Calculated properties

DFT-LDA gives Hf1 O1 S1 in P213 a volume of 14.7 Å³ per atom. GGA-PBE gives Al1 N2 Sc1 in R-3m a unit-cell parameter a of 3.057 Å, a lattice parameter c of 14.81 Å, a density of 4.154 g/cm3, an average distance from each atom to its closest neighbor of 2.128 Å and a shortest interatomic distance involving Al of 2.101 Å.